DFT results

We ran r²SCAN on a Ga atom (bonded to 4 O; 3.44 Å from the defect) at interstitial H (charge -1; as a hydroxyl; nearest metals In at 2.3 Å, Ga at 2.5 Å, In at 2.5 Å, Ga at 2.8 Å and Zn at 3.0 Å) in amorphous InGaZnO4 cooled from the melt at 3 K/ps (remark: such values missed their lab check; a learned potential made the glass; metals trap two of the electrons, and in HSE06 such forms are almost never as stable as charge +1) and found that its quadrupole coupling C_Q of ⁷¹Ga is 20.4 MHz and its field-gradient asymmetry η is 0.47.